Simulation summary

ZrHfPb2O6 [P4mm, no. 99], (1+1) SL
functional: SevenNet-l3i5 (machine-learned potential)
enthalpy of formation: -2.49 eV atom⁻¹

TiZrN [Pmn21, no. 31]
functional: DFT (r2SCAN)
remark: doubtful: it includes the strain energy of another functional's geometry
enthalpy of formation: -1.39 eV atom⁻¹

Sb3AlAs2P2 [Pmm2, no. 25], (1+1) SL
functional: DFT (PBE)
enthalpy of formation: 0.00 eV atom⁻¹

In6AsPSb4 [P3m1, no. 156], (1+1) SL
functional: rVV10
remark: doubtful: it includes the strain energy of another functional's geometry
enthalpy of formation: -0.08 eV atom⁻¹